Simulation summary

Formula, Symmetry, Case, Functional, net spin within the atom's Voronoi cell [electrons], Atomic d spin population ρd (PAW sphere) [electrons]
monoclinic HfO2, "P21/c, No. 14", "C incorporated on the O sublattice complexed with Ta incorporated on the Hf sublattice, charge +2, spin 1/2, on the O site with 3 Hf at a mean 2.08 Å, about C1 symmetry, nucleus: Hf with 7 O at 2.04 to 2.30 Å, 3.07 Å from the atom with the most spin", HSE06 hybrid DFT, 0.006, 0.004